- (100)-oriented Ru2CaAs2 surface (I4/mmm, no. 139), 6.2 Å film: hybrid DFT (HSE06) (remark: doubtful: it includes the strain energy of another functional's geometry) surface energy per unit area 1.62 J/m2
- (010)-oriented CuPdCa3 surface (P21/m, no. 11), 6.3 Å film: DFT-PBEsol surface energy per unit area 0.76 J/m2
- GeS (R3m), (11-20) surface, 9.4 Å film: DFT-PBEsol surface energy per unit area 0.36 J/m2
- (010)-oriented PtCs4O4 surface (C2/m, no. 12), 13.2 Å film: hybrid DFT (HSE06) (remark: doubtful: it includes the strain energy of another functional's geometry) surface energy per unit area 0.42 J/m2
- (11-20)-oriented Ta2CN surface (P-6m2, no. 187), 4.5 Å film: BEEF-vdW (remark: doubtful: it includes the strain energy of another functional's geometry) surface energy per unit area 3.01 J/m2
- CsInBiH (P3m1), (11-20) surface, 4.8 Å film: DFT-PBEsol surface energy per unit area 0.33 J/m2
- (001)-oriented Sn2Au2Sr3 surface (C2/m, no. 12), 15.1 Å film: PET-OMat-S (machine-learned potential) surface energy per unit area 0.57 J/m2
- (100)-oriented AgMgBa surface (P4/nmm, no. 129), 4.7 Å film: HSE12s (remark: doubtful: it includes the strain energy of another functional's geometry) surface energy per unit area 0.49 J/m2
- MgPt2Al (I4/mmm), (100) surface, 4.1 Å film: PET-OMat-S (machine-learned potential) surface energy per unit area 1.20 J/m2
- (001)-oriented V2Ta2C3 surface (C2/m, no. 12), 14.9 Å film: OFR2 (remark: doubtful: it includes the strain energy of another functional's geometry) surface energy per unit area 2.41 J/m2
- Mg2YCu2Ge2 (R-3m), (11-20) surface, 8.4 Å film: DFT (r2SCAN) surface energy per unit area 1.13 J/m2
- (100)-oriented Cu3Ni surface (I4/mmm, no. 139), 8.9 Å film: DFT (r2SCAN) surface energy per unit area 2.00 J/m2
- MgCd2Hg2S5 (I-4m2), (100) surface, 8.3 Å film: r2SCAN+D4 surface energy per unit area 0.49 J/m2
- (11-20)-oriented CuNi2Ru surface (R3m, no. 160), 3.8 Å film: GAM (remark: doubtful: it includes the strain energy of another functional's geometry) surface energy per unit area 2.19 J/m2
- (10-10)-oriented BiMg5 surface (R32, no. 155), 6.4 Å film: DFT (r2SCAN) surface energy per unit area 0.57 J/m2
- MoPAs (C2/m), (110) surface, 11.8 Å film: hybrid DFT (HSE06) (remark: doubtful: it includes the strain energy of another functional's geometry) surface energy per unit area 1.47 J/m2
- (100)-oriented SnAg2BeSe4 surface (I-4, no. 82), 14.7 Å film: r2SCAN+rVV10 (remark: doubtful: it includes the strain energy of another functional's geometry) surface energy per unit area 0.88 J/m2
- Ti3VCN3 (R3m), (11-20) surface, 5.9 Å film: DFT (r2SCAN) surface energy per unit area 3.01 J/m2
- (100)-oriented Ga6Mg2Ba surface (Immm, no. 71), 6.5 Å film: hybrid DFT (HSE06) (remark: doubtful: it includes the strain energy of another functional's geometry) surface energy per unit area 0.78 J/m2
- Hf2Te3 (R-3), (10-10) surface, 7.9 Å film: vdW-DF-cx (remark: doubtful: it includes the strain energy of another functional's geometry) surface energy per unit area 0.82 J/m2
- (11-20)-oriented Ga2Pd4LaCa surface (P-6m2, no. 187), 4.4 Å film: DFT-PBEsol surface energy per unit area 1.12 J/m2
- (100)-oriented Cr3WV2 surface (Cmmm, no. 65), 8.3 Å film: DFT (r2SCAN) surface energy per unit area 3.32 J/m2
- (110)-oriented Ir5VNb4 surface (P4/mmm, no. 123), 8.0 Å film: PET-MAD-S 1.6 (machine-learned potential) surface energy per unit area 2.95 J/m2
- (110)-oriented Zn4TaZr5 surface (P4/mmm, no. 123), 4.7 Å film: DFT-PBEsol surface energy per unit area 1.86 J/m2